DFT results

Calculations on cubic cesium hydride (CsH) (space group Pm-3m) with r2SCAN+rVV10 shifted to the HSE06 gap yield a static index of refraction (electronic only) of 1.83, an optical permittivity ε_opt of 3.35, a real part of the complex refractive index at 589 nm of 1.90, a V-number of 16, a direct absorption edge (α = 1 μm⁻¹) of 3.66 eV and a computed absorption threshold measured from the band-gap energy of 0.01 eV. Measurements on CsH (Fm-3m) find a refractive index of 1.28 (at 589 nm).